We ran r²SCAN on HoNi2P2 [I4/mmm] (remark: 4f moments left out) and found that its magnetic moment is 0.00 μB/atom.
We ran r2SCAN+rVV10 on RbSnCl3 [R3c] and found that its magnetic moment is 0.00 μB/atom.